{"formula": "the reaction SiCl2* → SiCl* + Cl* on Si-terminated TaSi2(10-12)", "xc": "rev-vdW-DF2", "remark": "not checked against measurements", "reaction energy (each species adsorbed separately) [eV]": -0.74}
{"formula": "dissociation step *CNH2 → *NH2 + *C on the (110) facet of IrAl terminated by both Al and Ir", "xc": "rev-vdW-DF2", "remark": "not checked against measurements", "reaction energy (each species adsorbed separately) [eV]": 0.92}
{"formula": "surface reaction MoCl4* + Zn* ⟶ MoCl3* + ZnCl* on the Mo(110) slab", "xc": "r²SCAN+rVV10//rev-vdW-DF2", "remark": "this method puts whole depositions too far uphill", "reaction energy (each species adsorbed separately) [eV]": 0.89}
{"formula": "clean Pt(111) surface", "case": "reaction H2 → H* + H*, 1.07 nm² periodic slab model", "xc": "optB88-vdW//r²SCAN+rVV10", "remark": "not checked against measurements; its electronic state is in doubt", "reaction energy (from the separated reactants to the adsorbed products) [eV]": -0.69}
{"formula": "Ru(0001) bearing 1.0 terrace O per nm²", "case": "etch step *RuO + *O → RuO2(g) (the Ru is an adatom, and takes O from the terrace), in-plane supercell area: 1.01 nm2", "xc": "rev-vdW-DF2//r²SCAN+rVV10", "remark": "not checked against measurements; a structure isn't fully relaxed", "reaction energy (to the adsorbed products, before desorption) [eV]": 0.40, "reaction energy (to the adsorbed product in its lowest form found) [eV]": 0.21}
{"formula": "decomposition of surface-bound CH2C(C)O to surface-bound CHC(C)O and hydrogen adatom on Rh(211)", "xc": "RPBE//rev-vdW-DF2", "remark": "not checked against measurements", "reaction energy (each species adsorbed separately) [eV]": -0.02}
{"formula": "Si(100)-(2×1), with one Cl on each dimer atom", "case": "etch step (*Si)GeCl3 + *Si-Cl → *Si-*Si + GeCl4(g), where the two that stay were already bonded before the step (GeCl4 leaving, with a neighbour's Cl; once the site has reacted with 2 Cl2; Ge in place of the reacting Si atom), 1.18 nm² cell", "xc": "r²SCAN+rVV10", "remark": "this method missed its lab check on desorption; includes the strain of a crowded layer", "reaction energy (to the separated products) [eV]": 0.05}
{"formula": "the reaction Ir(MeCp)(chd)* → Ir(cyclo[C(CH2)CHCHCHCH])(chd)* + H* on Ir(111)", "case": "chd: 1,3-cyclohexadiene", "xc": "RPBE//rev-vdW-DF2", "remark": "this method puts whole depositions too far uphill", "reaction energy (each species adsorbed separately) [eV]": -1.71}
{"formula": "Ta2O5 (amorphous)", "case": "reaction Ta-O + H2 → Ta-H + H-O of one molecule with one Ta-O bond, for one 1.92 Å Ta–O bond chosen for its low-energy transition state, attacked Ta coordinated by 5 O, leaving O by 2 Ta, Ta–O–Ta angle 132°", "xc": "r²SCAN on r²SCAN+rVV10 geometries", "remark": "the same calculation in r2SCAN+rVV10 missed its lab check on reaction energies; a learned potential made the glass; the search is unsure in glasses with a metal; reducing the cations instead may be far more favourable; the attacked bond doesn't fully break", "reaction energy (from the free gas and the empty glass, negative if favourable) [eV]": 0.59}
{"formula": "the reaction Ni(Me-amd)2* + H* → Ni(Me-amd)* + HMe-amd* on Al/Ni-terminated NiAl(110)", "case": "HMe-amd: N,N'-dimethylacetamidine, Me-amd: N,N'-dimethylacetamidinate", "xc": "RPBE//rev-vdW-DF2", "remark": "this method puts whole depositions too far uphill", "reaction energy (each species adsorbed separately) [eV]": 0.22}
{"formula": "decomposition of surface-bound BH2Cl to surface-bound BHCl and hydrogen adatom on Co(0001)", "xc": "rev-vdW-DF2", "remark": "not checked against measurements", "reaction energy (each species adsorbed separately) [eV]": -0.06}
{"formula": "splitting of surface-bound CH3CH into surface-bound CH3 and CH on the nitrogen-terminated (10-11) face of the epsilon phase of TaN", "xc": "r²SCAN+rVV10//rev-vdW-DF2", "remark": "not checked against measurements", "reaction energy (each species adsorbed separately) [eV]": -0.76}
{"formula": "bare C54 TiSi2(001) surface", "case": "reaction Hf(NMe2)4 → Hf(NMe2)3* + NMe2* (Hf(NMe2)4 = tetrakis(dimethylamido)hafnium) at a full inhibitor layer of acetylacetone (enol) (bound by Hacac → C5H7O2* + H*; 2.6 per nm²), 1.57 nm² periodic slab model", "xc": "r²SCAN+rVV10", "remark": "not checked against measurements; the slab has a lower form", "reaction energy (from the separated reactants to the adsorbed products) [eV]": 2.32}
{"formula": "Si(001)-(2×1):H with one Sb atom in the nearest like top-layer position not directly bonded to the reaction site, which is itself not part of the H coverage", "case": "reaction Cl* + H* → HCl(g) (recombinative desorption) at neighbouring atoms of two dimers in one row (Si-Cl and Si-H), no H bonded to Sb, surface unit cell of 2.36 nm²", "xc": "RPBE//r²SCAN+rVV10", "remark": "not checked against measurements", "reaction energy (to the separated products) [eV]": 2.75, "reaction energy (to the adsorbed products, before desorption) [eV]": 2.88, "desorption energy of the gaseous product [eV]": -0.13}
{"formula": "reaction NH3* + I* → NH2* + HI* on Si-terminated ZrSi2(021) (axes c < a < b)", "xc": "optB88-vdW//rev-vdW-DF2", "remark": "not checked against measurements", "reaction energy (each species adsorbed separately) [eV]": 0.87}
{"formula": "amorphous hydrogenated silicon carbide (a-SiC:H) containing 42 at.% hydrogen (Si40C44H60 model)", "case": "reaction Si-H + H2 → Si-H + H2 of one molecule with one Si-H bond, avg. over 3 typical bond sites", "xc": "rev-vdW-DF2 on r²SCAN+rVV10 geometries", "remark": "the same calculation in r2SCAN+rVV10 missed its lab check on reaction energies; the glass is a bond-switching model; an exchange, so it measures only a rearrangement of the glass", "reaction energy (from the free gas and the empty glass, with the by-product removed to the gas, negative if favourable) [eV]": 0.00}
{"formula": "OH-terminated amorphous Al2O3 (7.2 OH nm⁻²)", "case": "reaction O-H* + Mo(NMe2)4 → O-Mo(NMe2)3* + HNMe2 (Mo(NMe2)4 = tetrakis(dimethylamido)molybdenum), 1.11 nm² periodic slab model", "xc": "HSE06-D3(BJ)//r²SCAN+rVV10", "remark": "not checked against measurements; a structure isn't fully relaxed; one patch of a glass that a learned potential made; the slab has a lower form", "reaction energy (from the separated reactants to the adsorbed products) [eV]": -1.31, "desorption energy of the gaseous product [eV]": 0.50}
{"formula": "β-Si3N4(0001) with 6.0 OH/nm² and 6.0 NH/nm²", "case": "reaction O-H* + HfCp(NMe2)3 → O-Hf(C5H5)(NMe2)2* + HNMe2 (HfCp(NMe2)3 = (cyclopentadienyl)tris(dimethylamido)hafnium), 1.50 nm² periodic slab model", "xc": "rev-vdW-DF2//r²SCAN+rVV10", "remark": "not checked against measurements; the slab has a lower form", "reaction energy (from the separated reactants to the separated products) [eV]": -1.39}
{"formula": "hydrogenated amorphous silicon carbonitride (SiCN:H) with 39% H (modelled as Si36N22C28H54)", "case": "reaction Si-H + CH3OH → Si-OCH3 + H2 of one molecule with one Si-H bond, at one 1.49 Å bond picked as typical, with the attacked Si bonded to 1 H, 2 N and 1 C, and the leaving H to 1 Si", "xc": "PBE0-D3(BJ) on r²SCAN+rVV10 geometries", "remark": "the same calculation in r2SCAN+rVV10 missed its lab check on reaction energies; the glass is a bond-switching model", "reaction energy (from the free gas and the empty glass, with the by-product removed to the gas, negative if favourable) [eV]": -0.91}
{"formula": "SiO2 (amorphous)", "case": "reaction Si-O + HF → Si-F + H-O of one molecule with one Si-O bond, single site chosen for a low-energy product: bond length 1.65 Å, Si under attack with 4 O neighbors, departing O with 2 Si neighbors and a bond angle of 157°", "xc": "rev-vdW-DF2 on r²SCAN+rVV10 geometries", "remark": "the same calculation in r2SCAN+rVV10 missed its lab check on reaction energies; a learned potential made the glass", "reaction energy (from the free gas and the empty glass, negative if favourable) [eV]": -0.98}
{"formula": "SiCl4* → SiCl3* + Cl* on the Mo/Si-terminated (110) surface of tetragonal MoSi2", "xc": "optB88-vdW//rev-vdW-DF2", "remark": "not checked against measurements", "reaction energy (each species adsorbed separately) [eV]": -0.45}
{"formula": "clean Si(001)-2×1, with its top layer of Ge", "case": "reaction In (second layer) + Ge (top layer) → In (top layer) + Ge (second layer) (direct exchange between the top two layers; the two bonded atoms swap places directly, with no adatom or vacancy to help), 2.36 nm² cell", "xc": "rev-vdW-DF2//r²SCAN+rVV10", "remark": "not checked against measurements", "reaction energy [eV]": -0.65}
{"formula": "clean TiN(100) surface", "case": "reaction [C4H9S]* + Mo(MeCp)(CO)2(NO) → [C4H9S]Mo(MeCp)(CO)(NO)* + CO (Mo(MeCp)(CO)2(NO) = dicarbonyl(methylcyclopentadienyl)(nitrosyl)molybdenum) at a full inhibitor layer of butanethiol (bound by BuSH → C4H9S* + ½ H2; 5.6 per nm²), less one molecule per cell,, 1.78 nm² periodic slab model", "xc": "rev-vdW-DF2//r²SCAN+rVV10", "remark": "not checked against measurements; other bonds change too; the reference layer relaxed to a lower form", "reaction energy (from the separated reactants to the adsorbed products) [eV]": 1.00, "reaction energy (from the separated reactants to the separated products) [eV]": 1.13}
{"formula": "OH-terminated amorphous HfO2 (6.7 OH nm⁻²)", "case": "reaction [C4H10O3P]H* + Hf(NMe2)4 → [C4H10O3P]Hf(NMe2)3* + HNMe2 (Hf(NMe2)4 = tetrakis(dimethylamido)hafnium) at a full inhibitor layer of butylphosphonic acid (bound by BuPO3H2 + OH* → PC4H10O3* + H2O; 3.3 per nm²), 1.19 nm² periodic slab model", "xc": "r²SCAN+rVV10", "remark": "not checked against measurements; one patch of a glass that a learned potential made; the separated products may be too high", "reaction energy (from the separated reactants to the separated products) [eV]": -0.83}
{"formula": "elementary step SiF2CH3* → CH3* + SiF2* on Si-terminated RhSi(011) in the MnP structure (b < a < c setting)", "xc": "optB88-vdW//rev-vdW-DF2", "remark": "not checked against measurements", "reaction energy (each species adsorbed separately) [eV]": -0.45}
{"formula": "NH3* → NH2* + H* on the Al-terminated RuAl(100) surface", "xc": "RPBE//rev-vdW-DF2", "remark": "not checked against measurements", "reaction energy (each species adsorbed separately) [eV]": -0.35}
{"formula": "bare Ti(0001)", "case": "etch step CCl4(g) → CCl (on 4 Ti) + 3 Cl (each on 3 Ti) (CCl4 breaking its C-Cl bond), 1.19 nm² cell", "xc": "r²SCAN+rVV10", "remark": "not checked against measurements; r2SCAN+rVV10's magnetism here may be an artefact", "reaction energy (from the separated reactants to the product) [eV]": -11.77}
{"formula": "Zr2Al2O7 (amorphous)", "case": "reaction Al-O + HF → Al-F + H-O of one molecule with one Al-O bond, at one 1.76 Å bond selected for low product energy, attacked Al coordinated by 4 O, leaving O by 3 Al, Al–O–Al angles of 116° and 141° to the breaking bond", "xc": "r²SCAN on r²SCAN+rVV10 geometries", "remark": "the same calculation in r2SCAN+rVV10 missed its lab check on reaction energies; a learned potential made the glass; other bonds change too; the search is unsure in glasses with a metal; the molecule splits at another bond first; the attacked bond doesn't fully break", "reaction energy (from the free gas and the empty glass, negative if favourable) [eV]": -1.14}
{"formula": "hydroxylated monoclinic ZrO2(-111), with 4.5 bridging OH per nm²", "case": "reaction Hf(NEtMe)4 → Hf(NEtMe)3* + NEtMe* (with further changes of bonds; Hf(NEtMe)4 = tetrakis(ethylmethylamido)hafnium), 1.33 nm² cell", "xc": "r²SCAN+rVV10", "remark": "not checked against measurements; other bonds change too", "reaction energy (from the separated reactants to the adsorbed products, with the surface annealed) [eV]": -4.53}
{"formula": "adsorbate-free c(4×4)β In0.5Ga0.5As(001)", "case": "reaction 2 As (top layer) → As2(g) + a dimer vacancy (desorption of a group V dimer) at the two atoms of one dimer (bare As and bare As), central dimer of the block, 1.38 nm² surface cell", "xc": "rev-vdW-DF2//r²SCAN+rVV10", "remark": "not checked against measurements; for the first to leave a perfect terrace; one random arrangement of the alloy", "reaction energy (to the separated products) [eV]": 3.54}
{"formula": "reaction Mo((CH3)3CN)* → Mo(CH3C(CH2)(CH3)N)* + H* on Mo/N-terminated β-Mo2N(001)", "xc": "optB88-vdW//rev-vdW-DF2", "remark": "this method puts whole depositions too far uphill; the program warned about an electronic state", "reaction energy (each species adsorbed separately) [eV]": 0.10}
{"formula": "organosilicate glass (SiCOH) with CH2 as a quarter of its bridges (modelled as Si32C16O48H32)", "case": "reaction Si-C + H2O → Si-OH + H-C of one molecule with one Si-C bond, at one 1.84 Å bond picked for a low transition state, with the attacked Si bonded to 2 O and 2 C, and the leaving C to 2 H and 2 Si at angles of 105°, 113° and 122° to the bond", "xc": "rev-vdW-DF2 on r²SCAN+rVV10 geometries", "remark": "the same calculation in r2SCAN+rVV10 missed its lab check on reaction energies; the glass is a bond-switching model", "reaction energy (from the free gas and the empty glass, negative if favourable) [eV]": -0.48}